Computed values

tetragonal Cr₇Ge (chromium germanide) (space group P4/mmm, no. 123), middle impurity pair; DFT (PBEsol) (remark: doubtful); density of states within about 0.4 eV of the Fermi level 0.710 states/eV per atom; spin polarisation near the Fermi level -8.71 %; net spin moment of the cell 3.43 μB; largest spin moment on one atom 0.907 μB; interaction energy of the pair (negative for attraction) 0.113 eV